DFT results

| Compound | Case | Functional | Remark | In 1s XPS binding energy shift (initial-state approximation) referenced to the mean of all In sites in the defect-free film [eV] | In 1s binding energy shift in the initial-state approximation, relative to the same atom without the defect [eV] |
|---|---|---|---|---|---|
| amorphous multicomponent oxide with In, Ga and Zn cations in a mole ratio of 5:1:3 | In atom (with a share of the trapped electrons; neighbours O at 2.17, 2.19 and 2.27 Å; nearest metal Zn at 2.76 Å; 1.35 Å from the defect) at an O vacancy (charge 0; the missing O was bonded to 2 In and 2 Zn; nearest metals In at 1.4 Å, Zn at 1.8 Å, Zn at 2.6 Å, In at 2.6 Å and Zn at 3.1 Å) | r2SCAN meta-GGA | not checked against measurements; a learned potential made the glass; with the core hole its sign may differ | 0.62 | 0.53 |
| amorphous InGaZnO4 | In atom (neighbours O at 2.00, 2.07, 2.09 and 2.16 Å; nearest metal Zn at 3.13 Å; 2.24 Å from the defect) at an O vacancy (charge +2; the missing O was bonded to 2 In and 1 Zn; nearest metals Zn at 2.1 Å, In at 2.2 Å, In at 2.4 Å, Ga at 3.1 Å and Ga at 3.4 Å) | r2SCAN meta-GGA | not checked against measurements; a learned potential made the glass; without the cell's charged background, about 0.2 eV higher per unit of positive charge; with the core hole its sign may differ | 0.45 | 0.78 |
| amorphous In-Ga oxide (In:Ga = 1:1) | In atom (neighbours O at 2.06, 2.07, 2.10, 2.10 and 2.42 Å; nearest metal Ga at 3.02 Å; 3.28 Å from the defect) at interstitial H (charge +1; as a hydroxyl; nearest metals In at 2.7 Å, In at 2.7 Å, In at 2.7 Å, Ga at 3.0 Å and In at 3.3 Å) | r2SCAN meta-GGA | not checked against measurements; a learned potential made the glass; without the cell's charged background, about 0.2 eV higher per unit of positive charge; with the core hole its sign may differ | 0.23 | 0.36 |
| amorphous In2O3 | In atom (bonded to 5 O; 3.13 Å from the defect) at interstitial H (charge +1; as a hydroxyl; nearest metals In at 2.7 Å, In at 2.8 Å, In at 3.1 Å, In at 3.2 Å and In at 3.2 Å) | r2SCAN meta-GGA | not checked against measurements; a learned potential made the glass; includes a lasting rearrangement of the glass; without the cell's charged background, about 0.2 eV higher per unit of positive charge; with the core hole its sign may differ | -0.21 | 0.31 |
| amorphous multicomponent oxide with In, Ga and Zn cations in a mole ratio of 3:1:1 | In atom (neighbours O at 2.06, 2.16 and 2.20 Å; H at 1.70 Å; nearest metal Zn at 3.02 Å; 1.7 Å from the defect) at an O vacancy holding two H (charge 0; as two H on metals; the missing O was bonded to 3 In and 1 Ga; nearest metals Ga at 1.8 Å, In at 2.3 Å, In at 2.7 Å, In at 2.7 Å and In at 3.4 Å) | r2SCAN meta-GGA | not checked against measurements; a learned potential made the glass; with the core hole its sign may differ | 0.11 | -0.40 |
| amorphous In-Ga-Zn oxide (In:Ga:Zn = 4:2:3) | In atom (bonded to 5 O; to 6 O without the defect; 2.19 Å from the defect) at an O vacancy (charge 0; the missing O was bonded to 3 In and 1 Zn; nearest metals In at 1.9 Å, In at 2.2 Å, Zn at 2.3 Å, In at 2.3 Å and Zn at 3.2 Å) | r2SCAN meta-GGA | not checked against measurements; a learned potential made the glass; it may ionize in a larger cell; with the core hole its sign may differ | 0.06 | 0.38 |
| amorphous multicomponent oxide with In, Ga and Zn cations in a mole ratio of 2:1:1 | In atom (bonded to 6 O; 3.86 Å from the defect) at an O vacancy (charge 0; the missing O was bonded to 1 In and 2 Ga; nearest metals In at 1.5 Å, Ga at 1.7 Å, Ga at 2.8 Å, Zn at 3.2 Å and Zn at 3.3 Å) | r2SCAN meta-GGA | not checked against measurements; a learned potential made the glass; with the core hole its sign may differ | -0.13 | -0.10 |
| a-InGaO (In:Ga = 3:1) | In atom (bonded to 5 O and 1 H; to 6 O without the defect; 2.00 Å from the defect) at an O vacancy holding two H (charge +2; as one H on metal and a hydroxyl; the missing O was bonded to 3 In; nearest metals In at 1.8 Å, In at 2.2 Å, In at 2.3 Å, In at 3.7 Å and In at 3.7 Å) | r2SCAN meta-GGA | not checked against measurements; a learned potential made the glass; without the cell's charged background, about 0.2 eV higher per unit of positive charge; with the core hole its sign may differ | 0.46 | 0.63 |